Computed values

At the PBE+D3 level, SrCuP in No. 194 shows a DOS within ~0.4 eV of E_F of 0.140 states/eV per atom.
According to GGA-PBEsol, ThCo2Si2 in No. 139 has a DOS within ~0.4 eV of E_F of 0.758 states/eV per atom and a largest on-site spin moment of 0.476 μB.
At the r²SCAN level, NbMoAl6 in No. 123 (remark: doubtful) shows a DOS within ~0.4 eV of E_F of 0.359 states/eV per atom.
According to r²SCAN, Nb6SnPb in No. 200 (remark: doubtful) has a DOS within ~0.4 eV of E_F of 0.993 states/eV per atom.
At the GGA-PBE level, a neutral missing tungsten atom in NbWSe2Te2 in No. 156 (24-atom cell) shows a DOS within ~0.4 eV of E_F of 0.653 states/eV per atom.
At the GGA-PBE level, a neutral missing carbon atom (next to 6 Hf) in Hf3ZrC3N in No. 47 (32-atom cell) shows a DOS within ~0.4 eV of E_F of 0.210 states/eV per atom.
According to r2SCAN+D3(BJ), GaAlNAs in No. 6 has a DOS within ~0.4 eV of E_F of 0.024 states/eV per atom.
According to BLYP, a neutral missing oxygen atom (next to 1 Cu and 3 In) in CuInAlO4 in No. 160 (28-atom cell) has a DOS within ~0.4 eV of E_F of 0.301 states/eV per atom, a spin polarisation of the electronic states near the Fermi level of -49.44 %, a total spin magnetic moment of the cell of 3.925 μB and a largest on-site spin moment of 0.639 μB.
At the GGA-PBE level, PdPt3Ge4 in Pm shows a DOS within ~0.4 eV of E_F of 0.293 states/eV per atom and a PtGe–PdGe mixing energy (Pnma endmembers as reference) of -8.828 meV per atom.
At the GGA-PBEsol level, Cu4ZrPd3 in Im-3m shows a DOS within ~0.4 eV of E_F of 0.439 states/eV per atom.
At the r²SCAN level, Ni2P in No. 157 shows a DOS within ~0.4 eV of E_F of 0.522 states/eV per atom.
According to optB88-vdW, P substituting for Si (next to 4 Ge) in Si2CGe in Pmm2 (6.25% P) has a DOS within ~0.4 eV of E_F of 0.159 states/eV per atom.
At the LDA level, a cobalt atom occupying a copper lattice site in BaCu2As2 in No. 139 (1 in 10) shows a DOS within ~0.4 eV of E_F of 0.461 states/eV per atom.
At the r²SCAN level, NbV3Se8 in No. 12 shows a DOS within ~0.4 eV of E_F of 0.426 states/eV per atom, a spin polarisation of the electronic states near the Fermi level of 64.84 % and a largest on-site spin moment of 1.698 μB.
At the SCAN level, a chlorine atom occupying a carbon lattice site (next to 4 Hf and 2 Ta) in Hf4TaC5 in No. 87 (20% Cl) shows a DOS within ~0.4 eV of E_F of 0.363 states/eV per atom.
At the GGA-PBEsol level, YSc2N3 in No. 139 shows a DOS within ~0.4 eV of E_F of 0.040 states/eV per atom.
According to GGA-PBEsol, the neutral carbon interstitial in Al2Cu in No. 164 (27-atom cell) has a DOS within ~0.4 eV of E_F of 0.290 states/eV per atom.
At the TPSS level, a silicon atom occupying an iridium lattice site in rutile IrO2 (1 in 8) shows a DOS within ~0.4 eV of E_F of 0.425 states/eV per atom.
According to GGA-PBE, BaSrHf2Pt4Bi4 in No. 160 has a DOS within ~0.4 eV of E_F of 0.273 states/eV per atom.
At the PBE+D3(BJ) level, a bismuth atom occupying a tantalum lattice site in TaSnSe4 in No. 164 (1 in 4) shows a DOS within ~0.4 eV of E_F of 0.217 states/eV per atom.
At the AM05 level, Ag substituting for Pt (next to 4 Fe and 8 Ni) in Fe4Pt5Ni7 in P-4m2 (20% Ag) shows a DOS within ~0.4 eV of E_F of 0.968 states/eV per atom, a spin polarisation of the electronic states near the Fermi level of -55.16 %, a total spin magnetic moment of the cell of 18.09 μB and a largest on-site spin moment of 3.012 μB.
According to GGA-PBEsol, the neutral hydrogen interstitial in Be4ReGa in No. 216 (24-atom cell) has a DOS within ~0.4 eV of E_F of 0.446 states/eV per atom.
According to PBE+D3(BJ), an iodine atom occupying a selenium lattice site (next to 3 Sn) in SnPtSe4 in No. 164 (1 in 16) has a DOS within ~0.4 eV of E_F of 0.264 states/eV per atom.
According to GGA-PBE, TaMoS4 in No. 187 (under +1% of biaxial strain in the (0001) plane) has a DOS within ~0.4 eV of E_F of 0.333 states/eV per atom.
At the GGA-PBEsol level, Eu3Ni4In4 in No. 217 (remark: doubtful) shows a DOS within ~0.4 eV of E_F of 1.565 states/eV per atom and a spin polarisation of the electronic states near the Fermi level of 60.31 %.
According to GGA-PBE, a cadmium atom occupying an aluminum lattice site (3-fold site) in Ga2AlN2P in No. 156 (1 in 6) has a DOS within ~0.4 eV of E_F of 0.062 states/eV per atom.
According to GGA-PBEsol, a neutral missing arsenic atom (4-fold site) in Zn4ZrP2As2 in No. 123 (36-atom cell) has a DOS within ~0.4 eV of E_F of 0.262 states/eV per atom.
According to GGA-PBEsol, a zirconium atom occupying a niobium lattice site (8-fold site) in Nb2W2Mo in No. 8 (10% Zr) has a DOS within ~0.4 eV of E_F of 0.568 states/eV per atom.
At the r2SCAN+rVV10 level, a nickel atom occupying a cobalt lattice site in YCoGa5 in No. 123 (1 in 4) shows a DOS within ~0.4 eV of E_F of 0.297 states/eV per atom.
According to GGA-PBEsol, an isolated sheet of MoReS4 has a DOS within ~0.4 eV of E_F of 0.415 states/eV per atom.
At the PBE+D3 level, La3In8Pb in No. 47 (remark: doubtful) shows a DOS within ~0.4 eV of E_F of 0.397 states/eV per atom.
According to r2SCAN+SOC, Ba substituting for Y in rock-salt YP in Fm-3m (1 in 16) has a DOS within ~0.4 eV of E_F of 0.139 states/eV per atom.